Simulation summary

According to PBEsol on r2SCAN+rVV10 geometries, La in place of Hf at the head-to-tail 90° domain wall on (011) in polar orthorhombic (Pca21) Hf0.5Zr0.5O2 (a twin that exchanges b and c, by the operation (a,c,b), cations ordered in planes that alternate along a, charge -1, defect at (0, 0, 0) of the non-polar parent's cell, one defect per 75 Å² of wall) (remark: not checked against measurements; the periodic cell distorts the wall's potential step; uncorrected for its images' field, which can attract the wall) has a defect energy offset between the two domains, magnitude of 0.000 eV. According to LDA on r2SCAN+rVV10 geometries, Y on the Zr sublattice paired with a missing O atom at the 180° ferroelectric domain wall on (100) in polar orthorhombic (Pca2₁) ZrO2 (with the tetragonal pattern reversed and the polar layers in register, charge +1, defect at (0, 0, 0) and (0.25, -0.25, -0.25) of the non-polar parent's cell, 3-fold O site, one defect per 51 Å² of wall) (remark: not checked against measurements; uncorrected for its images' field, which can attract the wall) has a defect energy offset between the two domains, magnitude of 0.101 eV. According to LDA on r2SCAN+rVV10 geometries, a vacancy on the O sublattice at the 180° ferroelectric domain wall on (100) in polar orthorhombic (Pca2₁) HfO2 (tetragonal mode preserved across the wall, polar layers in registry, charge state 0, defect at (0.25, 0.75, 0.25) in the nonpolar parent cell, 3-fold coordinated O site, one defect per 51 Å² of wall) (remark: not checked against measurements) has a defect energy offset between the two domains, magnitude of 0.002 eV. At the PBEsol on r2SCAN+rVV10 geometries level, Sr in place of Hf paired with a vacancy of O at the 180° domain wall on (010) in polar orthorhombic (Pca21) HfO2 (with the tetragonal pattern kept and the polar layers in register, charge 0, defect at (0, 0, 0) and (0.25, -0.25, -0.25) of the non-polar parent's cell, 3-fold O site, one defect per 53 Å² of wall) (remark: not checked against measurements; the defect's form is only metastable; the defect changes its form as the wall passes) shows a defect energy offset between the two domains, magnitude of 0.354 eV. According to r2SCAN on r2SCAN+rVV10 geometries, Gd-doped 180° (100) domain wall (Gd on the Hf site) in the polar orthorhombic Pca2_1 phase of HfO2 (tetragonal mode in phase across the wall, in-register polar layers, -1 charge state, defect position (0.5, 0, 0.5) in nonpolar parent cell units, one defect every 51 Å² of wall) (remark: not checked against measurements; uncorrected for its images' field, which can attract the wall) has a defect energy offset between the two domains, magnitude of 0.002 eV. According to LDA on r2SCAN+rVV10 geometries, La in place of Hf paired with a vacancy of O at the 180° domain wall on (100) in polar orthorhombic (Pca21) HfO2 (with the tetragonal pattern kept and the polar layers in register, charge +1, defect at (0, 0, 0) and (0.25, -0.25, -0.25) of the non-polar parent's cell, 3-fold O site, one defect per 51 Å² of wall) (remark: not checked against measurements; uncorrected for its images' field, which can attract the wall) has a defect energy offset between the two domains, magnitude of 0.866 eV. According to r2SCAN on r2SCAN+rVV10 geometries, Al on the Hf sublattice paired with a missing O atom at the 180° ferroelectric domain wall on (010) in polar orthorhombic (Pca2₁) Hf0.5Zr0.5O2 (one defect pair of net charge +1 per 53 Å² of wall, located at (0, 0, 0) and (0.25, -0.25, -0.25) of the non-polar parent cell, 3-coordinate oxygen site, cation species alternating plane by plane along c, tetragonal pattern conserved, polar layers in registry) (remark: not checked against measurements; uncorrected for its images' field, which can attract the wall) has a defect energy offset between the two domains, magnitude of 0.134 eV. According to LDA on r2SCAN+rVV10 geometries, Y in place of Hf paired with a vacancy of O at the head-to-tail 90° domain wall on (011) in polar orthorhombic (Pca21) Hf0.5Zr0.5O2 (a twin that exchanges b and c, by the operation (a,c,b), cations ordered in planes that alternate along a, charge +1, defect at (0, 0, 0) and (0.25, -0.25, -0.25) of the non-polar parent's cell, 3-fold O site, one defect per 75 Å² of wall) (remark: not checked against measurements; the periodic cell distorts the wall's potential step; uncorrected for its images' field, which can attract the wall) has a defect energy offset between the two domains, magnitude of 0.001 eV. At the LDA on r2SCAN+rVV10 geometries level, N in place of O at the 180° domain wall on (010) in polar orthorhombic (Pca21) HfO2 (with the tetragonal pattern kept and the polar layers in register, at -1% biaxial strain across the polar axis, charge -1, defect at (0.25, 0.75, 0.25) of the non-polar parent's cell, 3-fold O site, one defect per 53 Å² of wall) (remark: not checked against measurements; uncorrected for its images' field, which can attract the wall) shows a defect energy offset between the two domains, magnitude of 0.001 eV. According to PBEsol on r2SCAN+rVV10 geometries, Al-doped 180° (010) domain wall (Al on the Hf site) in the polar orthorhombic Pca2_1 phase of HfO2 (tetragonal mode in phase across the wall, in-register polar layers, -1 charge state, defect position (0, 0, 0) in nonpolar parent cell units, one defect every 53 Å² of wall) (remark: not checked against measurements; uncorrected for its images' field, which can attract the wall) has a defect energy offset between the two domains, magnitude of 0.001 eV. At the LDA on r2SCAN+rVV10 geometries level, Hf-doped 180° (100) domain wall (Hf on the Zr site) in the polar orthorhombic Pca2_1 phase of Hf0.5Zr0.5O2 (no reversal of the tetragonal pattern, no shift between polar layers, [001]-ordered alternating cation planes, defect charge 0 e, site (0.5, 0, 0.5) in the nonpolar parent cell, areal defect density on the wall 1/(51 Å²)) (remark: not checked against measurements) shows a defect energy offset between the two domains, magnitude of 0.001 eV. According to HSE06 on r2SCAN+rVV10 geometries, Ba in place of Al at the 180° domain wall on (10-10) in wurtzite AlN (the zigzag inversion boundary IDB*, charge -1, one defect per 93 Å² of wall) (remark: not checked against measurements; uncorrected for its images' field, which can attract the wall) has a defect energy offset between the two domains, magnitude of 0.000 eV. According to PBEsol on r2SCAN+rVV10 geometries, Si-doped 180° (010) domain wall (Si on the Hf site) in the polar orthorhombic Pca2_1 phase of HfO2 (tetragonal mode in phase across the wall, in-register polar layers, 0 charge state, defect position (0, 0, 0) in nonpolar parent cell units, one defect every 53 Å² of wall) (remark: not checked against measurements) has a defect energy offset between the two domains, magnitude of 0.001 eV. According to r2SCAN on r2SCAN+rVV10 geometries, La on the Zr sublattice paired with a missing O atom at the 180° ferroelectric domain wall on (100) in polar orthorhombic (Pca2₁) ZrO2 (with the tetragonal pattern reversed and the polar layers in register, charge +1, defect at (0, 0, 0) and (0.25, -0.25, 0.25) of the non-polar parent's cell, 3-fold O site, one defect per 51 Å² of wall) (remark: not checked against measurements; uncorrected for its images' field, which can attract the wall) has a defect energy offset between the two domains, magnitude of 0.002 eV. At the r2SCAN+rVV10 level, Si-doped 180° (100) domain wall (Si on the Zr site) in the polar orthorhombic Pca2_1 phase of ZrO2 (tetragonal mode in phase across the wall, in-register polar layers, 0 charge state, defect position (0, 0, 0) in nonpolar parent cell units, one defect every 51 Å² of wall) (remark: not checked against measurements; the defect partly reverses its neighbours; the two domains differ here, though by symmetry they shouldn't) shows a defect energy offset between the two domains, magnitude of 0.460 eV. According to PBEsol on r2SCAN+rVV10 geometries, Y on the Hf sublattice paired with a missing O atom at the 180° ferroelectric domain wall on (100) in polar orthorhombic (Pca2₁) HfO2 (with the tetragonal pattern reversed and the polar layers in register, charge +1, defect at (0, 0, 0) and (0.25, -0.25, -0.25) of the non-polar parent's cell, 3-fold O site, one defect per 51 Å² of wall) (remark: not checked against measurements; the defect changes its form as the wall passes; uncorrected for its images' field, which can attract the wall) has a defect energy offset between the two domains, magnitude of 0.136 eV.